Computed values

Q: What does RPBE ΔSCF on r²SCAN+rVV10 geometries give for a Ni atom (bonded to 4 C, and to 2 Al and 2 Ru of the surface) of intact adsorbed NiCp2 on clean RuAl(110) slab (adsorbate coverage of 1.00 per nm²) (remark: its lab check passed, but had no case like this; partly dissociated, with a bond stretched by over 18%; its calibration, in a metal, may not carry over; less sure for a transition metal in a compound)?
A: The Ni 2p3/2 core-level binding energy relative to EF (calibrated against one experimental peak) is 852.49 eV.

Q: What does r²SCAN ΔSCF on r²SCAN+rVV10 geometries give for a surface Ni atom (bonded to 4 Si, and to Cl of the adsorbate; 0.1 Å above the adsorbate-free surface's top heavy atom) beside intact adsorbed WCl5 on bare NiSi(010), in the setting Pnma, whose b is the shortest axis (coverage 0.89 per nm²) (remark: its lab check passed, but had no case like this; the thin slab distorts; the surface is metastable, as it has a lower form; its calibration, in a metal, may not carry over; at best metastable, as a reacted form is lower)?
A: The Ni 2p3/2 core-level binding energy relative to EF (calibrated against one experimental peak) is 852.84 eV.